Calculated properties

1. In-Ga-Zn oxide (amorphous, 3:1:1 metal atomic ratio), O atom (bonded to 2 In and 2 Zn at 1.88 to 2.26 Å), quenched structure 3, no defects: HSE06 on r²SCAN geometries (remark: such values missed their lab check; a learned potential made the glass) ¹⁷O quadrupolar coupling constant C_Q 2.38 MHz